Task: estimate the HSE result for Hf3Cu2Zn [P4/mmm].
Answer: theoretical E_g 0.00 eV

Q: What does HSE give for MgCu2Sn [Fm-3m]?
A: The formation energy per atom is -0.10 eV atom⁻¹.